DFT (PBEsol) run on tetragonal Zr₂AuGe₂ in P4/mbm, No. 127, Hf incorporated on the Zr sublattice, 1 of 12 replaced finished: substitution energy E_sub = 0.41 eV
PET-OMat-S (machine-learned potential) run on orthorhombic ordered Mg₀.₅Zn₁.₅Ga in Immm, No. 71, Sn incorporated on the Mg sublattice, 1 of 6 replaced finished: substitution energy E_sub = 0.75 eV
HSE06 hybrid DFT run on monoclinic Sn₃Ge₃Se₄Te₂ in Cm, No. 8, Bi incorporated on the Te sublattice (next to 4 Ge and 2 Sn), 1 of 6 replaced (remark: doubtful: it includes the strain energy of another functional's geometry) finished: substitution energy E_sub = 1.16 eV
HSE06 hybrid DFT run on Mn5Si3-type Ti₅Si₃, Nb incorporated on the Ti sublattice (8-fold site), 1 of 30 replaced finished: substitution energy E_sub = 0.07 eV
MS-PBEl run on trigonal Pd₂In₃ in P-3m1, No. 164, Cd incorporated on the In sublattice (6-fold site), 1 of 18 replaced (remark: doubtful: it includes the strain energy of another functional's geometry) finished: substitution energy E_sub = 0.29 eV
r2SCAN+SOC run on Ca5SbP2 in Fmmm, Bi substituting for P, 1 in 8 (remark: doubtful: it includes the strain energy of another functional's geometry) finished: substitution energy E_sub = 1.51 eV
MACE-MPA-0 (machine-learned potential) run on CaSnO3 in Pnma, P substituting for O (next to 2 Ca and 2 Sn), 1 in 24 finished: substitution energy E_sub = 6.53 eV
DFT-LDA run on Ca4Bi2O in I4/mmm, Se substituting for Bi, 1 in 10 (remark: doubtful: it includes the strain energy of another functional's geometry) finished: substitution energy E_sub = -0.70 eV
SCAN+rVV10 run on tetragonal ordered Sc₀.₅Al₀.₅N in P4mm, No. 99, Zr incorporated on the Sc sublattice (site 1 of 3), 1 of 12 replaced (remark: doubtful: it includes the strain energy of another functional's geometry) finished: substitution energy E_sub = 0.83 eV
DFT (PBEsol) run on BaSrCu in P1, Zn substituting for Cu (site 2 of 2), 1 in 12 finished: substitution energy E_sub = -0.20 eV
vdW-DF-cx run on tetragonal HfZrAg in P4/nmm, No. 129, Au incorporated on the Ag sublattice, 1 of 8 replaced (remark: doubtful: it includes the strain energy of another functional's geometry) finished: substitution energy E_sub = -0.67 eV
r2SCAN meta-GGA run on tetragonal Pt₂Cu₃ in P4₂/m, No. 84, Au incorporated on the Pt sublattice, 1 of 12 replaced finished: substitution energy E_sub = 0.18 eV